First-principles data

formula & space group & case & lab value & theory & remark & result \\
\hline
CaSiO2S & P4mm & - & - & r2SCAN meta-GGA & - & computed minimum direct energy gap 1.972 eV \\
CdBiSbTe & R3m & on the lattice of CdInSbTe & - & HSE06 hybrid DFT & - & computed minimum direct energy gap 0.771 eV \\
PbCdGeO4 & Pmc21 & with the lattice vectors of CdSnGeO4 & - & HSE06 hybrid DFT & doubtful: this method may have relaxed the cell to another structure than the given one & computed minimum direct energy gap 1.030 eV \\
MgZn3Se2Te2 & P3m1 & - & - & PBEsol+D3 & - & computed minimum direct energy gap 0.404 eV \\
AcCsSeTe & R3m & - & - & DSH & - & computed minimum direct energy gap 3.734 eV \\
Li5HF4 & R-3m & under biaxial strain of +3% in the (0001) plane, other dimensions fixed & - & HSE06 hybrid DFT & - & computed minimum direct energy gap 6.908 eV \\
Ag2CuAsSe4 & I-4 & - & - & HSE06 hybrid DFT & - & computed minimum direct energy gap 0.615 eV; hole effective mass (harmonic mean over directions) 0.200 m_e \\
HfLa2SrO6 & R3 & - & - & HISS & - & computed minimum direct energy gap 6.815 eV; hole effective mass (harmonic mean over directions) 1.982 m_e; shear modulus (VRH average) 54.16 GPa; Young's modulus E in the Hill approximation 140.8 GPa; elastic modulus C11 239.2 GPa; elastic modulus C12 123.3 GPa \\
Ga2Zn2O5 & R3m & (10-10) biaxial strain, ε = -3% & - & r2SCAN meta-GGA & - & computed minimum direct energy gap 1.816 eV \\
NaCl2 & C2/m & - & - & HISS & doubtful: it relaxed to a cell whose proportions differ from the given one's by over 8% & computed minimum direct energy gap 5.335 eV \\
In3Sc3BN7 & R3m & - & - & DFT-LDA & - & computed minimum direct energy gap 0.603 eV \\
Al5AsSb4 & Imm2 & with the lattice vectors of Ga5AsSb4 & - & HSE06 hybrid DFT & - & computed minimum direct energy gap 1.552 eV \\
Al2GaBP4 & R3m & - & - & HSE06 hybrid DFT & - & computed minimum direct energy gap 1.708 eV \\
RbCs3S2 & P-4m2 & - & - & r²SCAN0 & - & computed minimum direct energy gap 3.665 eV \\
ScKS2 & P-3m1 & - & - & HSE06 hybrid DFT & - & computed minimum direct energy gap 3.419 eV; hole effective mass (harmonic mean over directions) 0.496 m_e; shear modulus (VRH average) 31.07 GPa; Young's modulus E in the Hill approximation 77.66 GPa; elastic modulus C11 102.6 GPa; elastic modulus C12 32.73 GPa \\
WLuN3 & R3c & - & - & HSE06 hybrid DFT & - & computed minimum direct energy gap 2.646 eV \\
In2RuFeSc2 & Amm2 & +3.6% axial strain in the [100] direction & - & HSE06 hybrid DFT & - & computed minimum direct energy gap 0.821 eV; ΔE vs. the undeformed cell 12.59 meV/atom; tension-positive uniaxial stress 6.280 GPa \\
chalcopyrite ZnGeAs2 & I-42d & +3.6% biaxial strain in the (110) plane & unstrained ZnGeAs2 (I-42d): band gap = 1.15 eV & r2SCAN meta-GGA & doubtful: the gap is so narrow that the bands may be crossed or inverted & computed minimum direct energy gap 0.093 eV \\
Ti2SSeTe2 & R3m & - & - & HSE06 hybrid DFT & - & computed minimum direct energy gap 1.232 eV; hole effective mass (harmonic mean over directions) 1.209 m_e \\
Tl3TeCl & C2/m & - & - & HSE06 hybrid DFT & - & computed minimum direct energy gap 1.237 eV \\
Cd2MgF6 & P-31m & - & - & DFT-LDA & - & computed minimum direct energy gap 3.821 eV \\
SnCdPb2Te4 & R3m & - & - & B3LYP & - & computed minimum direct energy gap 1.329 eV \\
Ba2SiS4 (barium orthothiosilicate) & P21/m & with the lattice vectors of Sr2SiS4 & - & GLLB-SC & - & computed minimum direct energy gap 5.082 eV \\
InGa2Al2As5 & I-4m2 & - & - & HSE06 hybrid DFT & - & computed minimum direct energy gap 1.473 eV \\
TlK2RbBr4 & P2/m & - & - & rSCAN & - & computed minimum direct energy gap 4.175 eV \\
InAg4Y3Se8 & C2/m & with the lattice vectors of Y3Ag4InS8 & - & M05 & - & computed minimum direct energy gap 2.359 eV \\
LiNaKAs & R3m & - & - & DFT-LDA & doubtful: the gap is so narrow that the bands may be crossed or inverted & computed minimum direct energy gap 0.088 eV \\
scrutinyite (plumbic oxide) & - & +0.5% axial strain in the [100] direction & - & HSE06 hybrid DFT & - & computed minimum direct energy gap 0.351 eV; ΔE vs. the undeformed cell 0.115 meV/atom; tension-positive uniaxial stress 0.510 GPa \\
In5GaP4Sb2 & C222 & +0.5% uniaxial strain along [010] & - & B1WC & - & computed minimum direct energy gap 0.576 eV \\
AsSI & P3m1 & on the lattice of SbSI & - & HSE06+D3 & - & computed minimum direct energy gap 2.211 eV \\
CaSrO2 & I41/amd & - & - & vdW-DF-C09 & - & computed minimum direct energy gap 3.346 eV \\
Ga5AlAs4Sb2 & P3m1 & - & - & CAM-B3LYP+SOC & - & computed minimum direct energy gap 2.522 eV \\